Hf₂InC (hafnium indium carbide) (R3m) by r2SCAN (remark: metallic, and in good metals electrons carry most of the heat) → electronic part of the thermal conductivity at 300 K derived from the electrical resistivity via the W–F law 59 W/(m·K), K/μ 1.40, longitudinal sound velocity 4.84 km/s, shear-wave speed cs 2.92 km/s, average sound velocity 3.23 km/s, Debye temperature TD 370 K, minimum lattice thermal conductivity κ_min 0.88 W/(m·K) [measured: Hf2InC (211 MAX phase, P63/mmc): Debye temperature 330 K (calorimetric)]
La₂Cu₃Ga₅ (Ibam) by r2SCAN → N(EF) 0.40 per eV per atom
La2PtAu (Pmc21) by r2SCAN → L* value 72, a* coordinate in CIELAB color space 5, CIELAB b* 4, CIELAB chroma C* 6
PdPt₃ (I4/mmm) by r2SCAN → absorptive part ε2 of the interband dielectric function averaged from 800 to 2500 nm 60
CrPN₃ (Amm2) by r2SCAN → magnetization M 0.00 μB per atom
CsCu₂Se₂ (I4/mmm) by r2SCAN → real part ε1 of the complex permittivity for 633 nm light 5.7, imaginary part of the dielectric constant at a wavelength of 633 nm 1.5
MgPdPt₂B (P4/mmm) by r2SCAN → interband contribution to ε2 at 0.5 eV 36, interband contribution to ε2 at 0.75 eV 21, interband contribution to ε2 at 1 eV 16, interband contribution to ε2 at 1.25 eV 17, interband contribution to ε2 at 1.5 eV 23, interband contribution to ε2 at 2 eV 27
SrCaPd (Pnma) by r2SCAN → interband contribution to ε2 at 3 eV 6.6, interband contribution to ε2 at 5 eV 4.1
LaMg₃Ag₂ (C2/m) by r2SCAN → energy width ΔE of the hyperbolic window 0.00 eV, absorptive part ε2 of the interband dielectric function averaged from 800 to 2500 nm 46
TaNbNiRh (P4mm) by r2SCAN → first-neighbor distance r(Nb–Ni) 2.56 Å, first-neighbor distance r(Ta–Rh) 2.65 Å
BiAlRuO6 (P42nm), 99Ru Mössbauer spectrum by r2SCAN → δIS (Ru, rel. to Ru metal) -0.14 mm/s, eQV_zz(Ru) 1.07 mm/s, main component Vzz of the EFG tensor at Ru 13.8 ×10²¹ V/m², asymmetry parameter of the electric field gradient at Ru 0.07
Ta3NbMo8 (Immm) by r2SCAN → first-neighbor distance r(Mo–Mo) 2.72 Å, first-neighbor distance r(Ta–Mo) 2.78 Å, first-neighbor distance r(Nb–Mo) 2.79 Å
AcMgTlH (P4/nmm) by r2SCAN → average QTAIM charge of Ac 1.70 e, average QTAIM charge of Mg 1.33 e, average QTAIM charge of Tl -2.30 e, average QTAIM charge of H -0.74 e
Cs₂Er₂NpSe₆ (C2/m) by r2SCAN+rVV10 → effective mass of electrons 5.00 m₀
La₂Pt₃CuZn₄ (P4̄m2) by r2SCAN → Bader volume averaged over La sites 21.4 Å3, Bader volume averaged over Pt sites 25.1 Å3, Bader volume averaged over Cu sites 15.6 Å3, Bader volume averaged over Zn sites 14.1 Å3
MnRhIrPt (Pmmm) by r2SCAN → bulk modulus K 245 GPa
Tl₂TcBr₆ (Fm3̄m) by r2SCAN+rVV10 → ΔEf -0.81 eV atom⁻¹
Ca₃Ag₈Zn (R3m) by r2SCAN → absorption cross section per unit volume of a small sphere in water from 400 to 700 nm 38 μm²/μm³, absorption cross section per unit volume of a small sphere in water from 700 to 1350 nm 2.8 μm²/μm³
Sc₅CoRh₄ (P4/mmm) by r2SCAN → average QTAIM charge of Sc 1.54 e, average QTAIM charge of Co -1.39 e, average QTAIM charge of Rh -1.58 e
Zr₃Cu₂Si₄ (C2/m) by r2SCAN → Zr 4d orbital occupancy per atom 3.3, EF-referenced center of mass of the occupied Zr 4d partial DOS -2.74 eV, Cu 3d orbital occupancy per atom 9.7, EF-referenced center of mass of the occupied Cu 3d partial DOS -4.47 eV, Si 3p orbital occupancy per atom 3.0, EF-referenced center of mass of the occupied Si 3p partial DOS -4.19 eV
ScZr₄Ni₅Sn₅ (R3m) by r2SCAN → N(EF) including spin-orbit coupling 0.30 per eV per atom
La₂Zr₂O₅Se₂ (I4/mmm) by r2SCAN shifted to the HSE06 gap → direct absorption onset at α = 1 μm⁻¹ 3.25 eV, computed energy difference ΔE (absorption onset minus band gap) 0.48 eV, direct absorption onset at α = 10 μm⁻¹ 4.16 eV, 589 nm absorption coefficient due to k-conserving transitions 0.00 per μm, maximum theoretical PV efficiency for a 0.5-micrometer-thick absorber (direct absorption only) 2.9 %
CsLiPuCl5 (C2/c) by r2SCAN+U → first-neighbor distance r(Li–Cl) 2.40 Å, first-neighbor distance r(Pu–Cl) 2.73 Å, first-neighbor distance r(Cs–Cl) 3.38 Å
TaRh₆Be₅ (Immm) by r2SCAN → N(EF) 0.22 per eV per atom
C₁₃H₇ClN₂O₂ (P1̄) by r2SCAN+rVV10 → main component Vzz of the EFG tensor at Cl 35.2 ×10²¹ V/m², asymmetry parameter of the electric field gradient at Cl 0.13, Cl quadrupolar coupling constant CQ (absolute value) 69.5 MHz, highest Cl NQR frequency 34.8 MHz
LiGaBr₄ (lithium tetrabromogallate) (P2₁/c) by HSE06 → computed minimum direct energy gap 4.72 eV, computed fundamental gap including spin–orbit effects 4.55 eV, computed minimum direct band gap with spin-orbit coupling 4.55 eV
K₂PuW₃O₁₂ (R3̄m) by r2SCAN+U → main component Vzz of the EFG tensor at K -0.42 ×10²¹ V/m², asymmetry parameter of the electric field gradient at K 0.88, K quadrupolar coupling constant CQ (absolute value) 0.608 MHz, highest K NQR frequency 0.341 MHz, main component Vzz of the EFG tensor at W -22.2 ×10²¹ V/m², asymmetry parameter of the electric field gradient at W 0.62
La6CoIrSn2 (C2/m) by r2SCAN → 5d-projected local density of states at the Fermi level per eV per lanthanum atom 0.67, 4f-projected local density of states at the Fermi level per eV per lanthanum atom 0.080, 3d-projected local density of states at the Fermi level per eV per cobalt atom 0.22, 5d-projected local density of states at the Fermi level per eV per iridium atom 0.11, 5s-projected local density of states at the Fermi level per eV per tin atom 0.013, 5p-projected local density of states at the Fermi level per eV per tin atom 0.17
CuCr₂O₅ (C2/c) by r2SCAN+U → energy above hull (E_hull) 124 meV atom⁻¹, ρ 5.19 g/cm³
C₂₈H₈F₁₀S₄ (P1̄) by r2SCAN+rVV10 → computed band gap 1.39 eV
Ca₃Rh₃Zn (Cmcm) by r2SCAN → intraband plasma frequency 2.67 eV, √⟨v_F²⟩ 4.16 ×10⁵ m/s, ρ·λ 31.2 ×10⁻¹⁶ Ω m², min. plasma freq. 1.82 eV, maximum plasma frequency 3.13 eV, electrical resistivity times electron mean free path (ρ·λ) for transport along the best axis 22.0 ×10⁻¹⁶ Ω m²
C₈H₂₄Cl₂CuN₄O₈ (P1̄) by r2SCAN+rVV10 → C 2p orbital occupancy per atom 3.0, mean energy of the filled carbon 2p states measured from the valence band edge -5.80 eV, O 2p orbital occupancy per atom 4.7, mean energy of the filled oxygen 2p states measured from the valence band edge -4.33 eV, Cl 3p orbital occupancy per atom 1.4, mean energy of the filled chlorine 3p states measured from the valence band edge -8.87 eV